compound & symmetry & system & theory & remark & result \\
\hline
MgCa$_4$Sr & - & (110)-oriented slab, film thickness ~8 Å, plane indexed on the ordered lattice, Ba replacing the outermost Ca atoms & rMS-RPBEl & - & density of electronic states g(E) within roughly 0.2 eV on either side of the Fermi level 1.381 states/eV per atom \\
SrY4Se5 & C2/m & - & GGA-PBEsol & - & density of electronic states g(E) within roughly 0.2 eV on either side of the Fermi level 0.422 states/eV per atom \\
Cu$_2$YMg$_2$Ge$_2$ (11$\bar{2}$0) & No. 166 & 6.3 Å slab & r²SCAN & doubtful: the cells may differ in a second way, such as a distortion that only some of them made, so their differences needn't come from the stated change & density of electronic states g(E) within roughly 0.2 eV on either side of the Fermi level 0.437 states/eV per atom \\
AlRu$_2$Nb (110) & No. 123 & 4.4 Å slab & GGA-PBEsol & - & density of electronic states g(E) within roughly 0.2 eV on either side of the Fermi level 1.032 states/eV per atom \\
Co5Pd & P4/mmm & - & r2SCAN+SOC & - & density of electronic states g(E) within roughly 0.2 eV on either side of the Fermi level 0.752 states/eV per atom; maximum atom-resolved spin moment 1.984 Bohr magnetons; max. abs. orbital moment on a single atom 0.073 Bohr magnetons \\
UMoC2 & Pnma & (100) surface, 11.2 Å film & r2SCAN+D3(BJ)-ATM & - & density of electronic states g(E) within roughly 0.2 eV on either side of the Fermi level 1.101 states/eV per atom \\
SnRhSr (100) & No. 129 & 13.4 Å slab & WC & - & density of electronic states g(E) within roughly 0.2 eV on either side of the Fermi level 0.668 states/eV per atom \\
Hf5MnFe4 & P4/mmm & (110) surface, 8.8 Å film & r2SCAN+rVV10 & - & density of electronic states g(E) within roughly 0.2 eV on either side of the Fermi level 0.670 states/eV per atom; near-E$_F$ spin polarization -31.00 %; maximum atom-resolved spin moment 3.487 Bohr magnetons \\
Pd3AuSn & C2/c & - & GGA-PBEsol & - & density of electronic states g(E) within roughly 0.2 eV on either side of the Fermi level 0.414 states/eV per atom; arithmetic mean of the Voigt and Reuss shear moduli 34.78 GPa; Young's modulus (Voigt–Reuss–Hill average) 97.80 GPa; Voigt-Reuss-Hill Poisson ratio ν$_{VRH}$ 0.406; longitudinal wave speed c$_L$ in a polycrystal 4.086 km s⁻¹; transverse elastic wave velocity in the polycrystal 1.626 km s⁻¹ \\
Ti4SiC2Sb & P-6m2 & (11-20) surface, 4.7 Å film & r²SCAN & - & density of electronic states g(E) within roughly 0.2 eV on either side of the Fermi level 0.561 states/eV per atom \\
AuHfN & - & (010)-oriented slab, film thickness ~10 Å, plane indexed on the ordered lattice, Cu replacing the outermost Au atoms & GGA-PBEsol & doubtful & density of electronic states g(E) within roughly 0.2 eV on either side of the Fermi level 0.347 states/eV per atom \\
LiO$_3$ & No. 44 & - & HISS & - & density of electronic states g(E) within roughly 0.2 eV on either side of the Fermi level 0.131 states/eV per atom \\
ScFe6Ge6 & P6/mmm & (10-11) surface, 11.3 Å film & GGA-PBEsol & not the ground state & density of electronic states g(E) within roughly 0.2 eV on either side of the Fermi level 0.847 states/eV per atom; near-E$_F$ spin polarization -29.59 %; maximum atom-resolved spin moment 1.968 Bohr magnetons \\
SrRhPdP2 & I-4m2 & (100) surface, 4.1 Å film & r2SCAN+rVV10 & - & density of electronic states g(E) within roughly 0.2 eV on either side of the Fermi level 0.607 states/eV per atom \\
BaAgSi & - & (11-20) film, about 11 Å thick (on the ordered crystal's own axes), with Zn for the outermost Ag & HSE & - & density of electronic states g(E) within roughly 0.2 eV on either side of the Fermi level 0.333 states/eV per atom \\
CoNiW2P4 & P-3m1 & - & HISS & - & density of electronic states g(E) within roughly 0.2 eV on either side of the Fermi level 0.227 states/eV per atom \\
SnAuSb (001) & No. 198 & 13.3 Å slab & LDA & doubtful & density of electronic states g(E) within roughly 0.2 eV on either side of the Fermi level 0.334 states/eV per atom \\
Cu$_7$Co (010) & No. 11 & 6.2 Å slab & HSE & - & density of electronic states g(E) within roughly 0.2 eV on either side of the Fermi level 0.259 states/eV per atom; near-E$_F$ spin polarization -7.64 % \\
PtNiZn3 & C2/c & (001) surface, 6.4 Å film & vdW-DF-cx & - & density of electronic states g(E) within roughly 0.2 eV on either side of the Fermi level 0.475 states/eV per atom \\
In$_3$NAsSb & No. 8 & - & r²SCAN & - & density of electronic states g(E) within roughly 0.2 eV on either side of the Fermi level 0.101 states/eV per atom \\
VNi2Al & Fm-3m & - & mBEEF & - & density of electronic states g(E) within roughly 0.2 eV on either side of the Fermi level 0.762 states/eV per atom; average Fermi velocity 2.744 10⁵ m/s \\
IrMn$_3$ (111) & No. 221 & 8.2 Å slab & GGA-PBEsol & doubtful & density of electronic states g(E) within roughly 0.2 eV on either side of the Fermi level 1.205 states/eV per atom; near-E$_F$ spin polarization -1.34 % \\
Ba$_3$Ge$_4$ & No. 71 & - & r²SCAN & - & density of electronic states g(E) within roughly 0.2 eV on either side of the Fermi level 0.490 states/eV per atom \\
SrPt2InSb & P21/m & (010) surface, 9.0 Å film & HISS+SOC & - & density of electronic states g(E) within roughly 0.2 eV on either side of the Fermi level 0.410 states/eV per atom \\
Co$_2$TaB$_4$ (001) & No. 71 & 18.5 Å slab & v2-sregTM & - & density of electronic states g(E) within roughly 0.2 eV on either side of the Fermi level 0.402 states/eV per atom \\
Pd2ZnIn & Fm-3m & - & r2SCAN-L & - & density of electronic states g(E) within roughly 0.2 eV on either side of the Fermi level 0.363 states/eV per atom; average Fermi velocity 9.845 10⁵ m/s \\
ZrNiCuSi2 & I-4m2 & - & r2SCAN+rVV10 & - & density of electronic states g(E) within roughly 0.2 eV on either side of the Fermi level 0.259 states/eV per atom \\
VMo6 & R-3m & - & LDA & - & density of electronic states g(E) within roughly 0.2 eV on either side of the Fermi level 0.523 states/eV per atom \\
RuLa & No. 194 & - & HISS & - & density of electronic states g(E) within roughly 0.2 eV on either side of the Fermi level 0.320 states/eV per atom; average Fermi velocity 9.043 10⁵ m/s \\
CuAg (100) & No. 129 & 5.7 Å slab & GGA-PBEsol & - & density of electronic states g(E) within roughly 0.2 eV on either side of the Fermi level 0.328 states/eV per atom \\
RuLa$_5$Te$_4$ & - & (001)-oriented slab, film thickness ~10 Å, plane indexed on the ordered lattice, Ti replacing the outermost Ru atoms & GGA-PBEsol & - & density of electronic states g(E) within roughly 0.2 eV on either side of the Fermi level 0.869 states/eV per atom; near-E$_F$ spin polarization 23.98 %; maximum atom-resolved spin moment 1.896 Bohr magnetons \\
Ga$_4$ZnMg$_5$ (110) & No. 123 & 9.3 Å slab & GGA-PBEsol & - & density of electronic states g(E) within roughly 0.2 eV on either side of the Fermi level 0.406 states/eV per atom \\